Calculated properties

With rev-vdW-DF2, we obtain for the band of the Si-H stretch of SiH bonded to two Cl and Si (one mode per cell) at the reacting site after the step SiHCl3(g) → SiHCl2* + Cl* (at two bonded surface atoms (bare Si and bare Si)) on otherwise hydrogen-terminated Si(110) surface (lateral cell size 1.3 nm²) (remark: the product may have lower forms) a harmonic vibrational wavenumber ν̃ of 2180 1/cm.

With rev-vdW-DF2, we obtain for the band of the skeletal bend at CH bonded to two C (the 2nd highest in wavenumber of 3 such; one mode per cell) at the reacting site after the step O-H* + SiPh(OMe)3 → O-SiPh(OMe)2* + MeOH on amorphous SiO2 with 4.1 OH per nm² (1.5 nm² cell) (remark: such values missed their lab check in r2SCAN+rVV10; one small patch, and a learned potential made the glass; the product may have lower forms) a harmonic vibrational wavenumber ν̃ of 611 1/cm.

With rev-vdW-DF2, we obtain for the band of the bend of OH bonded to Hf (mixed with the torsion of OH bonded to Hf; the lower in wavenumber of 2 such; one mode per cell) at the reacting site after the step Mo(CO)6 → Mo(CO)5* + CO on hydroxylated m-HfO2(-111) with 2.3 terminal and 2.3 bridging OH groups per nm² (lateral cell size 1.3 nm²) (remark: such values missed their lab check in r2SCAN+rVV10; the product may have lower forms; less sure, as it couples to atoms that were held) a harmonic vibrational wavenumber ν̃ of 708 1/cm.